DFT results

| Crystal | Symmetry | System | Method | Result |
|---|---|---|---|---|
| FeCoPtNi | Pmmm, #47 | under biaxial strain of +1.6% in the (010) plane, other dimensions fixed | PET-OMat-S (machine-learned potential) | energy difference ΔE with respect to the unstrained lattice 8.016 meV/atom; ⟨σ_∥⟩ (tension positive) 6.250 GPa |
| AlB5N3P3 | Cm | -1.6% biaxial strain in the (001) plane | PBE+D3(BJ) | energy difference ΔE with respect to the unstrained lattice 4.920 meV/atom; ⟨σ_∥⟩ (tension positive) -4.121 GPa |
| aluminum diboride | P6/mmm, #191 | under biaxial strain of +2.25% in the (10-10) plane | WC | energy difference ΔE with respect to the unstrained lattice 12.04 meV/atom; ⟨σ_∥⟩ (tension positive) 9.430 GPa |
| YSc2AlN4 | I4/mmm | +2% uniaxial strain along [100] | DFT (PBEsol) | energy difference ΔE with respect to the unstrained lattice 3.981 meV/atom; tension-positive uniaxial stress 5.539 GPa |
| manganese niobate | P4_2/mnm, #136 | +0.8% uniaxial strain parallel to [110] | CHGNet 0.3.0 (machine-learned potential) | energy difference ΔE with respect to the unstrained lattice 0.453 meV/atom; tension-positive uniaxial stress 1.521 GPa |
| GaAl2P3 | P3m1, #156 | under biaxial strain of -0.8% in the (0001) plane | PET-OMat-S+D3(BJ) (machine-learned potential) | energy difference ΔE with respect to the unstrained lattice 1.601 meV/atom; ⟨σ_∥⟩ (tension positive) -1.583 GPa |
| WMoS4 | P-6m2, #187 | under biaxial strain of -2% in the (0001) plane | PET-OMat-S+D3(BJ) (machine-learned potential) | energy difference ΔE with respect to the unstrained lattice 12.44 meV/atom; ⟨σ_∥⟩ (tension positive) -5.781 GPa |
| lanthanum diantimonide | Cmce, #64 | under biaxial strain of -1.2% in the (001) plane | PET-OMat-S (machine-learned potential) | energy difference ΔE with respect to the unstrained lattice 3.155 meV/atom; ⟨σ_∥⟩ (tension positive) -1.401 GPa |
| spinel nickel chromite | Fd-3m, #227 | -1.5% uniaxial strain parallel to [001] | MACE-MPA-0 (machine-learned potential) | energy difference ΔE with respect to the unstrained lattice 1.295 meV/atom; tension-positive uniaxial stress -2.526 GPa |
| 2H-copper gallium oxide | - | under biaxial strain of +1.5% in the (0001) plane | DFT (PBE) | energy difference ΔE with respect to the unstrained lattice 3.667 meV/atom; ⟨σ_∥⟩ (tension positive) 3.648 GPa |
| zinc-blende ZnS | F-43m, #216 | under biaxial strain of +1.5% in the (001) plane | DFT (PBE) | energy difference ΔE with respect to the unstrained lattice 1.726 meV/atom; ⟨σ_∥⟩ (tension positive) 1.229 GPa |
| HfPtSi2 | Pmn2_1, #31 | under biaxial strain of -3% in the (100) plane | PET-OMat-S (machine-learned potential) | energy difference ΔE with respect to the unstrained lattice 17.99 meV/atom; ⟨σ_∥⟩ (tension positive) -6.252 GPa |
| NiAs-type barium oxide | P6_3/mmc, #194 | under biaxial strain of -0.5% in the (0001) plane | MACE-MPA-0 (machine-learned potential) | energy difference ΔE with respect to the unstrained lattice 0.514 meV/atom; ⟨σ_∥⟩ (tension positive) -0.763 GPa |
| Bi2Sb2SeTe5 | R3m, #160 | under biaxial strain of -1.5% in the (0001) plane | MACE-MPA-0+D3(BJ) (machine-learned potential) | energy difference ΔE with respect to the unstrained lattice 2.606 meV/atom; ⟨σ_∥⟩ (tension positive) -0.891 GPa |
| In2GaAlSb4 | P-4m2, #115 | +2% uniaxial strain parallel to [001] | r2SCAN meta-GGA | energy difference ΔE with respect to the unstrained lattice 2.054 meV/atom; tension-positive uniaxial stress 1.047 GPa |
| Mo2S3Te | Imm2, #44 | -0.8% uniaxial strain parallel to [100] | PET-MAD-S 1.6+D3(BJ) (machine-learned potential) | energy difference ΔE with respect to the unstrained lattice 0.672 meV/atom; tension-positive uniaxial stress -1.363 GPa |